Calculated properties

Crystal & Case & Functional & Remark & avg. bond length (stretching bonds) [Å] & Bond-parallel Cartesian force constant k∥ between the two bonded atoms [eV/Å²] \\
\hline
α-cristobalite SiO2(101) with 4.9 single silanols per nm² & band of the Hf-O stretch of O bonded to Hf and Si (mixed with the Hf-O stretch of OH bonded to Hf; one mode per cell) at the reacting site after the step Hf-O-H* + SiH(NMe2)3 → Hf-O-SiH(NMe2)2* + HNMe2 (earlier: HfCl4 binds at O-H and loses Cl as HCl, then H2O replaces the grafted group's Cl with OH, releasing HCl (three times)), 1.6 nm² cell & r2SCAN+rVV10 & the product may have lower forms & 2.060 & 10.3 \\